H2O2 on mono-Cl-terminated Si(100)-(2×1), both dimer atoms carrying one Cl each, coverage 0.85 per nm², reacted: split into OH2 (unbound) and O (on Si), 1 O-O and 1 O-H bonds opened and 1 O-H bond formed by RPBE-D3//r2SCAN+rVV10 (remark: not checked against measurements; other products may be lower) => energy of reactive adsorption from the gas phase, negative for exothermic adsorption -4.85 eV
BCl3 adsorbed on the hydroxylated (10-10) surface of wurtzite ZnO carrying 3.0 terminal OH, 3.0 bridging OH and 3.0 H2O per nm², coverage 0.75 per nm², reacted: split into BOHCl2 (with OH from the surface, unbound) and Cl (on Zn), 1 B-Cl bond opened by HSE06-D3//r2SCAN+rVV10 (remark: not checked against measurements; other products may be lower) => energy of reactive adsorption from the gas phase, negative for exothermic adsorption -2.04 eV
TiCl4 adsorbed at the bare (001) face of monoclinic ZrO2, coverage 0.93 per nm², reacted: split into TiCl3 (on O and Zr) and Cl (on Zr), 1 Ti-Cl bond opened by ωB97M-V//r2SCAN+rVV10 (remark: not checked against measurements; the surface is metastable, as it has a lower form; other products may be lower) => energy of reactive adsorption from the gas phase, negative for exothermic adsorption -4.34 eV
HBr on bare beta-Ga2O3(010), coverage 0.73 per nm², reacted: split into Br (on Ga) and H (on O), 1 Br-H bond opened by r2SCAN+rVV10 (remark: not checked against measurements; the surface is metastable, as it has a lower form; other products may be lower) => energy of reactive adsorption from the gas phase, negative for exothermic adsorption -2.92 eV
GeCl4 adsorbed on TiN(111) terminated by a NH monolayer that continues the N sublattice, coverage 1.08 per nm², reacted: split into GeCl3 (unbound) and Cl (on Ti), 1 Ge-Cl bond opened by vdW-DF2 (remark: not checked against measurements; an idealized termination; other products may be lower) => energy of reactive adsorption from the gas phase, negative for exothermic adsorption -2.90 eV
C2H4 on 2×1-reconstructed Si0.5Ge0.5(100) with both atoms of each dimer capped by one H, coverage 0.82 per nm², reacted: C2H5 (with H from the surface, on Si) by RPBE-D3//r2SCAN+rVV10 (remark: not checked against measurements; one random arrangement of the alloy; other products may be lower) => energy of reactive adsorption from the gas phase, negative for exothermic adsorption -1.46 eV
MoO2Cl2 + bare rutile TiO2(110) system, coverage 0.87 per nm², reacted: split into MoO2Cl (on O and Ti) and Cl (on Ti), 1 Mo-Cl bond opened by ωB97M-V//r2SCAN+rVV10 (remark: not checked against measurements; depends on the slab's thickness; other products may be lower) => energy of reactive adsorption from the gas phase, negative for exothermic adsorption -2.01 eV
CoCp(CO)2 adsorbed on bare Rh(111), coverage 1.01 per nm², reacted: split into CoC6H5O (on Rh) and CO (on Rh), 1 Co-C bond opened by r2SCAN+rVV10 (remark: this method missed its lab check; other products may be lower) => energy of reactive adsorption from the gas phase, negative for exothermic adsorption -4.04 eV
HfCl4-adsorbed fluorinated α-Al2O3(1-102) slab with 8.2 terminal and 8.2 bridging F per nm², coverage 0.82 per nm², reacted: split into HfCl3 (on F) and Cl (on Al), 1 Hf-Cl bond opened by r2SCAN+rVV10 (remark: not checked against measurements; the surface is metastable, as it has a lower form; other products may be lower) => energy of reactive adsorption from the gas phase, negative for exothermic adsorption -2.08 eV
hexafluoroacetylacetone (enol) adsorbed on amorphous Si3N4 with 4.3 NH2 and 4.3 NH per nm², coverage 0.86 per nm², reacted: split into C5HO2F6 (unbound) and H (on N), 1 O-H bond opened by ωB97M-V//r2SCAN+rVV10 (remark: not checked against measurements; one small patch, and a learned potential made the glass; the surface is metastable, as it has a lower form; other products may be lower) => energy of reactive adsorption from the gas phase, negative for exothermic adsorption -1.45 eV
CH2 adsorbed on amorphous SiO2 with 4.1 OH per nm², coverage 0.69 per nm², reacted: CH3 (with H from the surface, on O) by HSE06-D3//r2SCAN+rVV10 (remark: the same calculation in r2SCAN+rVV10 missed its lab check; one small patch, and a learned potential made the glass; the surface is metastable, as it has a lower form; other products may be lower) => energy of reactive adsorption from the gas phase, negative for exothermic adsorption -4.04 eV
HF adsorbed on bare RuO2(110), coverage 0.85 per nm², reacted: split into F (on Ru) and H (on O), 1 F-H bond opened by rev-vdW-DF2 (remark: the same calculation in r2SCAN+rVV10 missed its lab check) => energy of reactive adsorption from the gas phase, negative for exothermic adsorption -1.66 eV
trisilylamine adsorbed on bare θ-TaN(0001), ending in Ta, coverage 1.12 per nm², reacted: split into Si3NH7 (on Ta) and 2 × H (on Ta), 2 Si-H bonds opened by vdW-DF2 (remark: the same calculation in r2SCAN+rVV10 missed its lab check; the surface is metastable, as it has a lower form; other products may be lower) => energy of reactive adsorption from the gas phase, negative for exothermic adsorption -5.97 eV
CF3COOH adsorbed on amorphous Si2N2O with 1.7 NH2, 3.4 OH and 3.4 NH per nm², coverage 0.85 per nm², reacted: 1 of its O on 1 Si, 1 of its C on 1 N, inserted into a surface bond, and in the surface 1 Si-N bond opened by RPBE-D3//r2SCAN+rVV10 (remark: not checked against measurements; one small patch, and a learned potential made the glass; the surface is metastable, as it has a lower form; other products may be lower) => energy of reactive adsorption from the gas phase, negative for exothermic adsorption -0.76 eV
WCl5 adsorbed on the hydroxylated monoclinic HfO2 (-111) surface (2.3 terminal OH/nm² and 2.3 bridging OH/nm²), coverage 0.76 per nm², reacted: split into WCl4 (on Hf and O) and Cl (on Hf), 1 W-Cl bond opened by rev-vdW-DF2//r2SCAN+rVV10 (remark: not checked against measurements; other products may be lower) => energy of reactive adsorption from the gas phase, negative for exothermic adsorption -3.00 eV
BCl3 on a (2×1)-O overlayer at threefold hollows on Mo(110), θ_O = 1/2 ML, coverage 0.89 per nm², reacted: split into BCl2 (on Mo and O) and Cl (on Mo), 1 B-Cl bond opened by r2SCAN+rVV10 (remark: not checked against measurements; other products may be lower) => energy of reactive adsorption from the gas phase, negative for exothermic adsorption -2.28 eV
C2H5SH* on an otherwise adsorbate-free Ru(0001) facet, coverage 0.99 per nm², reacted: split into C2H5S (on Ru) and H (on Ru), 1 S-H bond opened by vdW-DF2 (remark: the same calculation in r2SCAN+rVV10 missed its lab check; other products may be lower) => energy of reactive adsorption from the gas phase, negative for exothermic adsorption -2.03 eV
adsorbed BH3 on bare Ir(111), coverage 0.98 per nm², reacted: split into BH (on Ir) and 2 × H (on Ir), 2 B-H bonds opened by vdW-DF2 (remark: the same calculation in r2SCAN+rVV10 missed its lab check; counts from the monomer, though the vapour can be largely dimers; other products may be lower) => energy of reactive adsorption from the gas phase, negative for exothermic adsorption -1.88 eV
adsorbed SiH2Br2 on bare Cu(111), coverage 1.14 per nm², reacted: split into SiH2Br (on Cu) and Br (on Cu), 1 Br-Si bond opened by vdW-DF2 (remark: the same calculation in r2SCAN+rVV10 missed its lab check; other products may be lower) => energy of reactive adsorption from the gas phase, negative for exothermic adsorption -0.64 eV
HCl adsorbed on fluorinated bixbyite In2O3(111) with 3.4 bridging F per nm², coverage 0.56 per nm², reacted: split into Cl (on In) and H (on O), 1 Cl-H bond opened by r2SCAN+rVV10 (remark: not checked against measurements; other products may be lower) => energy of reactive adsorption from the gas phase, negative for exothermic adsorption -1.78 eV
adsorbed CF2 on bare W(110), coverage 0.88 per nm², reacted: split into CF (on W) and F (on W), 1 C-F bond opened by vdW-DF2 (remark: the same calculation in r2SCAN+rVV10 missed its lab check; other products may be lower) => energy of reactive adsorption from the gas phase, negative for exothermic adsorption -4.52 eV
OH adsorbed on GaN(0001), with NH2 on three in four of the top Ga atoms and NH3 on the rest, coverage 0.95 per nm², reacted: OH2 (with H from the surface, unbound) by r2SCAN+rVV10 (remark: not checked against measurements; the slab has an unscreened polarization field; other products may be lower) => energy of reactive adsorption from the gas phase, negative for exothermic adsorption -1.09 eV
adsorbed HCl on bare Re(0001), coverage 0.95 per nm², reacted: split into Cl (on Re) and H (on Re), 1 Cl-H bond opened by rev-vdW-DF2 (remark: the same calculation in r2SCAN+rVV10 missed its lab check; other products may be lower) => energy of reactive adsorption from the gas phase, negative for exothermic adsorption -2.35 eV